First-principles data

At the DFT-LDA level, polar orthorhombic (Pca21) ZrO2 with Sc on 6.25% of the cation sites and compensating vacancies on 1.56% of the O sites ((001) thin film, in-plane biaxial strain -3%, one Zr30Sc2O63 quasirandom supercell, homogeneous ferroelectric switching with the path passing through the tetragonal polymorph) (remark: the same calculation in r2SCAN+rVV10 missed its lab check; real films switch at far lower fields) shows a homogeneous-switching coercive field from the path's steepest slope, forward of 12.6 MV/cm and an intrinsic Ec from the steepest slope of the path (backward) of 12.3 MV/cm. According to r2SCAN+rVV10, Mg-substituted wurtzite Al0.67Sc0.33N, 6.25% on cation sites, with 2.08% of N sites vacant to compensate (cell relaxed to zero stress, single Al29Sc16Mg3N47 SQS, all units switched together via the layered hexagonal phase) (remark: this method missed its lab check; real films switch at far lower fields) has a homogeneous-switching coercive field from the path's steepest slope, forward of 11.0 MV/cm and an intrinsic Ec from the steepest slope of the path (backward) of 10.1 MV/cm. At the r2SCAN+rVV10 level, w-Al0.75Sc0.25N:B with B at 8.33% of cation sites ((0001)-oriented film at 0% epitaxial strain, biaxial, one Al32Sc12B4N48 special quasirandom structure, uniform switching through the hexagonal layered (h-BN-type) phase) (remark: this method missed its lab check; real films switch at far lower fields) shows a homogeneous-switching coercive field from the path's steepest slope, forward of 19.7 MV/cm and an intrinsic Ec from the steepest slope of the path (backward) of 23.2 MV/cm. According to r2SCAN meta-GGA, wurtzite GaN co-doped with Zn (4.17% of cation sites) and Hf (4.17% of cation sites) (cell relaxed to zero stress, single Ga44Zn2Hf2N48 SQS, all units switched together via the layered hexagonal phase) (remark: the same calculation in r2SCAN+rVV10 missed its lab check; real films switch at far lower fields) has a homogeneous-switching coercive field from the path's steepest slope, forward of 35.1 MV/cm and an intrinsic Ec from the steepest slope of the path (backward) of 34.3 MV/cm. At the r2SCAN meta-GGA level, w-GaN:B with B at 8.33% of cation sites ((0001)-oriented film at +3% epitaxial strain, biaxial, one Ga44B4N48 special quasirandom structure, uniform switching through the hexagonal layered (h-BN-type) phase) (remark: the same calculation in r2SCAN+rVV10 missed its lab check; real films switch at far lower fields) shows a homogeneous-switching coercive field from the path's steepest slope, forward of 34.7 MV/cm and an intrinsic Ec from the steepest slope of the path (backward) of 34.7 MV/cm. According to DFT (PBEsol), polar o-Hf0.5Zr0.5O2 co-doped on the cation sublattice with In (3.12%) and Ta (3.12%) (zero stress, single Hf15Zr15InTaO64 SQS, homogeneous polarization switching via Pbcm, O ions crossing the cation planes) (remark: the same calculation in r2SCAN+rVV10 missed its lab check; real films switch at far lower fields) has a homogeneous-switching coercive field from the path's steepest slope, forward of 16.3 MV/cm and an intrinsic Ec from the steepest slope of the path (backward) of 16.4 MV/cm. At the r2SCAN+rVV10 level, polar orthorhombic ZrO2 whose cation sites are 3.12% Gd and 3.12% Ga, with 1.56% of the O sites vacant to compensate (zero stress, single Zr30GdGaO63 SQS, homogeneous polarization switching via Pbcm, O ions crossing the cation planes) (remark: this method missed its lab check; real films switch at far lower fields) shows a homogeneous-switching coercive field from the path's steepest slope, forward of 13.4 MV/cm and an intrinsic Ec from the steepest slope of the path (backward) of 12.4 MV/cm. At the r2SCAN meta-GGA level, polar orthorhombic (Pca21) HfO2 with Sn on 18.8% of the cation sites (zero pressure, single Hf26Sn6O64 SQS realization, uniform (no nucleation or domain walls) switching through the tetragonal phase) (remark: the same calculation in r2SCAN+rVV10 missed its lab check; the tetragonal structure is distorted; real films switch at far lower fields) shows a homogeneous-switching coercive field from the path's steepest slope, forward of 19.4 MV/cm and an intrinsic Ec from the steepest slope of the path (backward) of 17.6 MV/cm. According to DFT-LDA, polar orthorhombic (Pca21) HfO2 with Nb on 6.25% of the cation sites and N on 3.12% of the anion sites (zero pressure, single Hf30Nb2O62N2 SQS realization, uniform (no nucleation or domain walls) switching through the tetragonal phase) (remark: the same calculation in r2SCAN+rVV10 missed its lab check; the tetragonal structure is distorted; real films switch at far lower fields) has a homogeneous-switching coercive field from the path's steepest slope, forward of 18.5 MV/cm and an intrinsic Ec from the steepest slope of the path (backward) of 20.5 MV/cm. According to DFT (PBEsol), polar orthorhombic (Pca21) Hf0.5Zr0.5O2 ((111) film at +3% biaxial strain, one quasi-random Hf16Zr16O64 cell, uniform polarization reversal with the polar and spacer layers swapping roles) (remark: the same calculation in r2SCAN+rVV10 missed its lab check; another path to the same state is lower; real films switch at far lower fields) has a homogeneous-switching coercive field from the path's steepest slope, forward of 12.2 MV/cm and an intrinsic Ec from the steepest slope of the path (backward) of 12.0 MV/cm. At the r2SCAN+rVV10 level, polar orthorhombic (Pca21) ZrO2 with Gd on 3.12% of the cation sites and F on 1.56% of the anion sites (all stresses relaxed to zero, one SQS model Zr31GdO63F, homogeneous (not domain-wall) switching with polar and spacer layers swapped) (remark: this method missed its lab check; real films switch at far lower fields) shows a homogeneous-switching coercive field from the path's steepest slope, forward of 10.1 MV/cm and an intrinsic Ec from the steepest slope of the path (backward) of 8.4 MV/cm. At the DFT (PBEsol) level, wurtzite GaN with Sc on 25% of the cation sites ((0001) film at 0% biaxial strain, one quasi-random Ga36Sc12N48 cell, uniform polarization reversal through the layered hexagonal structure) (remark: the same calculation in r2SCAN+rVV10 missed its lab check; real films switch at far lower fields) shows a homogeneous-switching coercive field from the path's steepest slope, forward of 28.3 MV/cm and an intrinsic Ec from the steepest slope of the path (backward) of 28.4 MV/cm. At the DFT (PBEsol) level, polar orthorhombic (Pca21) HfO2 with Ba on 3.12% of the cation sites and compensating vacancies on 1.56% of the O sites ((111) thin film, in-plane biaxial strain +3%, one Hf31BaO63 quasirandom supercell, homogeneous ferroelectric switching along the Pbcm path in which O²⁻ penetrates the cation planes) (remark: the same calculation in r2SCAN+rVV10 missed its lab check; real films switch at far lower fields) shows a homogeneous-switching coercive field from the path's steepest slope, forward of 20.0 MV/cm and an intrinsic Ec from the steepest slope of the path (backward) of 17.1 MV/cm. At the DFT (PBEsol) level, polar orthorhombic (Pca21) Hf0.5Zr0.5O2 with Gd on 6.25% of the cation sites and compensating vacancies on 1.56% of the O sites ((001) thin film, in-plane biaxial strain -2%, one Hf15Zr15Gd2O63 quasirandom supercell, homogeneous ferroelectric switching along the Pbcm path in which O²⁻ penetrates the cation planes) (remark: the same calculation in r2SCAN+rVV10 missed its lab check; real films switch at far lower fields) shows a homogeneous-switching coercive field from the path's steepest slope, forward of 18.6 MV/cm and an intrinsic Ec from the steepest slope of the path (backward) of 17.6 MV/cm. According to r2SCAN meta-GGA, Ca-doped, O-deficient Pca2_1 Hf0.5Zr0.5O2 with Ca on 3.12% of cation sites and O vacancies on 1.56% (charge-compensating) plus 1.56% (uncompensated) of the O sites (zero pressure, single Zr16Hf15CaO62 SQS realization, uniform (no nucleation or domain walls) switching through the tetragonal phase) (remark: the same calculation in r2SCAN+rVV10 missed its lab check; real films switch at far lower fields) has a homogeneous-switching coercive field from the path's steepest slope, forward of 9.0 MV/cm and an intrinsic Ec from the steepest slope of the path (backward) of 8.5 MV/cm. At the r2SCAN+rVV10 level, polar orthorhombic (Pca21) Hf0.5Zr0.5O2 with Al on 6.25% of the cation sites and compensating vacancies on 1.56% of the O sites ((111) film at 0% biaxial strain, one quasi-random Hf15Zr15Al2O63 cell, uniform polarization reversal with oxygen crossing the cation planes, through Pbcm) (remark: this method missed its lab check; real films switch at far lower fields) shows a homogeneous-switching coercive field from the path's steepest slope, forward of 17.6 MV/cm and an intrinsic Ec from the steepest slope of the path (backward) of 15.6 MV/cm. At the DFT-LDA level, polar orthorhombic (Pca21) Hf0.5Zr0.5O2 with Ca on 3.12% of the cation sites and compensating vacancies on 1.56% of the O sites ((001) film at 0% biaxial strain, one quasi-random Zr16Hf15CaO63 cell, uniform polarization reversal with the polar and spacer layers swapping roles) (remark: the same calculation in r2SCAN+rVV10 missed its lab check; real films switch at far lower fields) shows a homogeneous-switching coercive field from the path's steepest slope, forward of 9.8 MV/cm and an intrinsic Ec from the steepest slope of the path (backward) of 9.6 MV/cm. At the r2SCAN+rVV10 level, polar orthorhombic (Pca21) ZrO2 with Al on 6.25% of the cation sites, Ga on 6.25% of the cation sites and compensating vacancies on 3.12% of the O sites (stress-free, one quasi-random Zr28Al2Ga2O62 cell, uniform polarization reversal with oxygen crossing the cation planes, through Pbcm) (remark: this method missed its lab check; the polar phase is strongly distorted; includes an atom's hop to another site; real films switch at far lower fields) shows a homogeneous-switching coercive field from the path's steepest slope, forward of 19.3 MV/cm and an intrinsic Ec from the steepest slope of the path (backward) of 11.8 MV/cm. At the r2SCAN+rVV10 level, the ferroelectric orthorhombic phase of ZrO2 with 6.25% Ge on cation sites, the dopants filling neighbouring cation layers perpendicular to [010] one after another (polar–spacer layer exchange pathway, uniform ferroelectric switching in a Zr30Ge2O64 supercell at zero stress) (remark: this method missed its lab check; the path passes a structure below both polar states; real films switch at far lower fields) shows a homogeneous-switching coercive field from the path's steepest slope, forward of 8.6 MV/cm and an intrinsic Ec from the steepest slope of the path (backward) of 9.6 MV/cm. According to r2SCAN+rVV10, polar orthorhombic (Pca21) HfO2 with Sc on 3.12% of the cation sites and F on 1.56% of the anion sites (zero stress, single Hf31ScO63F SQS, homogeneous polarization switching via Pbcm, O ions crossing the cation planes) (remark: this method missed its lab check; real films switch at far lower fields) has a homogeneous-switching coercive field from the path's steepest slope, forward of 17.2 MV/cm and an intrinsic Ec from the steepest slope of the path (backward) of 17.2 MV/cm. According to r2SCAN+rVV10, polar orthorhombic HfO2 whose cation sites are 3.12% La and 3.12% Al, with 1.56% of the O sites vacant to compensate (all stresses relaxed to zero, one SQS model Hf30LaAlO63, homogeneous (not domain-wall) switching with polar and spacer layers swapped) (remark: this method missed its lab check; another path to the same state is lower; real films switch at far lower fields) has a homogeneous-switching coercive field from the path's steepest slope, forward of 13.4 MV/cm and an intrinsic Ec from the steepest slope of the path (backward) of 13.9 MV/cm. At the DFT (PBEsol) level, w-GaN:Gd with Gd at 25% of cation sites (cell relaxed to zero stress, single Ga36Gd12N48 SQS, all units switched together via the layered hexagonal phase) (remark: the same calculation in r2SCAN+rVV10 missed its lab check; real films switch at far lower fields) shows a homogeneous-switching coercive field from the path's steepest slope, forward of 26.8 MV/cm and an intrinsic Ec from the steepest slope of the path (backward) of 25.3 MV/cm. At the r2SCAN meta-GGA level, Pca2₁ Hf0.25Zr0.75O2 with an uncompensated oxygen-vacancy concentration of 1.56% of the O sublattice (zero pressure, single Zr24Hf8O63 SQS realization, uniform (no nucleation or domain walls) switching through the tetragonal phase) (remark: the same calculation in r2SCAN+rVV10 missed its lab check; real films switch at far lower fields) shows a homogeneous-switching coercive field from the path's steepest slope, forward of 12.1 MV/cm and an intrinsic Ec from the steepest slope of the path (backward) of 12.2 MV/cm. According to r2SCAN meta-GGA, polar orthorhombic (Pca21) ZrO2 ((001) film at -1% biaxial strain, uniform polarization reversal with the polar and spacer layers swapping roles) (remark: the same calculation in r2SCAN+rVV10 missed its lab check; real films switch at far lower fields) has a homogeneous-switching coercive field from the path's steepest slope, forward of 10.7 MV/cm and an intrinsic Ec from the steepest slope of the path (backward) of 10.7 MV/cm.